Computed values

crystal; case; functional; remark; relaxation volume (charge +2, Fermi level at the valence band top) [Å³]; relaxation volume (charge +2, Fermi level at the conduction band bottom) [Å³]; slope of the formation energy with tensile biaxial strain in the (001) plane (charge +2, Fermi level at the valence band top) [meV/%]; slope of the formation energy with tensile strain under uniaxial stress along [100] (charge +2, Fermi level at the valence band top, minimum over orientations) [meV/%]; slope of the formation energy with tensile strain under uniaxial stress along [100] (charge +2, Fermi level at the valence band top, maximum over orientations) [meV/%]
wurtzite gallium(III) nitride; Ta_i center, most stable geometry for each charge state; HSE; "the same atoms are lower as another defect; not checked against measurements"; 22.9; 35.1; -439; -162; -143